Simulation summary

1. SnGeTe2 [R3m], (01-12) surface: r2SCAN surface energy 0.23 J/m2
2. CoCuGe$_2$Zr$_2$ [I$\bar{4}$2d], (213) surface, no spin: r2SCAN (remark: may be polar) surface energy 2.14 J/m2
3. NaCl-type AsIn, (311) surface: r2SCAN surface energy 0.47 J/m2 [expt.: AsIn (F-43m): surface energy 0.43 J/m² (single crystal, (110) face, indentation)]
4. Co$_4$Fe$_3$GaNi$_8$ [I4/mmm], (110) surface: r2SCAN surface energy 2.40 J/m2
5. Ag$_3$GaIn$_8$ [P422], (110) surface: r2SCAN surface energy 0.48 J/m2
6. As$_4$CdIn$_6$Se$_4$ [F$\bar{4}$3m], (331) surface: r2SCAN+rVV10 (remark: may be polar) surface energy 0.73 J/m2
7. SbSn$_4$ [C2/m], (510) surface: r2SCAN surface energy 0.45 J/m2
8. As$_3$I$_5$In$_2$Zn$_4$ [Amm2], (011) surface: r2SCAN+rVV10 (remark: may be polar) surface energy 0.37 J/m2
9. MoO$_7$SrW [P2$_1$/c], (001) surface: r2SCAN surface energy 0.26 J/m2
10. Ti5GeN4 [P63/mmc], (0001) surface: r2SCAN surface energy 2.25 J/m2
11. Ga$_4$In$_2$Li [Fmmm], (311) surface: r2SCAN surface energy 0.56 J/m2
12. Ac$_2$O$_7$Si$_2$ [P2$_1$/c], (10$\bar{1}$) surface: r2SCAN surface energy 0.70 J/m2